Calculations on LaMnO4 [I4_1/amd] with DFT-PBE yield a largest local moment of 1.34 μ_B, a magnetization of 0.00 T and an E(lowest non-FM order) − E(FM) of -11 meV per magnetic atom.

With DFT-HSE06, we obtain for LiSr2Mg2As3 [P6_3/mmc] a computed band gap of 1.75 eV.

Calculations on Ag2PbSnI6 [R3] with r2SCAN+rVV10 yield an average volume per atom of 37.9 Å^3/atom.

With r2SCAN+U, we obtain for Cs2V2HF5 [Amm2] a largest local moment of 2.26 μ_B, a magnetization of 0.00 T and an E(lowest non-FM order) − E(FM) of -98 meV per magnetic atom.

With DFT-PBE, we obtain for Ti2FeCu [Fm-3m] a ΔHf of -0.20 eV atom⁻¹.

Calculations on Li6GeS [I4_1/amd] with DFT-r2SCAN yield a computed band gap of 1.12 eV.

Calculations on CsAs4O6Cl [R-3m] with r2SCAN+rVV10 yield an average volume per atom of 21.8 Å^3/atom.

Experimentally, Zr2Al (phase not stated) has a density of 5.654 g/cm³ (X-ray density). With DFT-r2SCAN, we obtain for Zr2Al [I4/mmm] a crystallographic density Dx of 5.45 g/cm^3, an energy relative to the most stable decomposition products of 135 meV/atom, an E_coh per atom of 5.26 eV atom⁻¹ and a D(EF) of 0.94 per eV per atom.